{"formula": "LiSr4B3N6", "sg": "Im-3m", "xc": "DFT (r2SCAN)", "ΔH_f [eV per atom]": -1.28}
{"formula": "LiIn5Se4S4", "sg": "F-43m", "xc": "r²SCAN+rVV10", "ΔH_f [eV per atom]": -0.83}